Simulation summary

L12 TiCo3 [Pm-3m] | DFT-PBE | density of electronic states g(E) within roughly 0.2 eV on either side of the Fermi level: 1.092 states/eV per atom | average Fermi velocity: 2.413 10⁵ m/s | spin polarisation near the Fermi level: -83.39 % | largest on-site spin moment: 1.136 μB